DFT results

- ordered In0.5Ga0.5P0.5As0.5 (space group P3m1), -2.4% equibiaxial strain in (0001), other strain components zero: MACE-MPA-0 (machine-learned potential) strain energy Es 13.22 meV atom⁻¹, mean in-plane stress σ∥ (positive = tensile) -3.688 GPa
- Cr2SeTe (space group Amm2), -2.25% biaxial strain in the (100) plane, other dimensions held: PBEsol magnetization M 0.00 μB per atom
- CoNiB2 (space group Pmn21), -0.5% uniaxial deformation along [100]: PBE volume per atom 7.9 Å3/atom
- CaZrP2 (space group R-3m): MACE-MPA-0 (machine-learned potential) bulk modulus 77 GPa